At the HISS level, interstitial Hf in monoclinic hafnium oxide (spin-polarized, total moment 0 μB at charge state +4 and 1 μB at charge state +3) (remark: an unsure charge correction; such values missed their lab check) shows a relaxation energy in charge state +4, from the equilibrium geometry of charge state +3 of 0.90 eV, a mean number of phonons emitted (Huang–Rhys factor) on relaxing in charge state +4 from the charge +3 geometry of 20, an effective mode energy in charge state +4, one-dimensional +4/+3 configuration coordinate of 38 meV, a relaxation energy in charge state +3, from the equilibrium geometry of charge state +4 of 0.91 eV, a mean number of phonons emitted (Huang–Rhys factor) on relaxing in charge state +3 from the charge +4 geometry of 20 and an effective mode energy in charge state +3, one-dimensional +4/+3 configuration coordinate of 38 meV.